formula  symmetry  system  theory  calculated band gap [eV]
HgGa$_4$As$_4$S  R3m, No. 160  (10$\bar{1}$0) biaxial strain, ε$_∥$ = +2.4%, ε$_⊥$ = 0  HSE06  0.70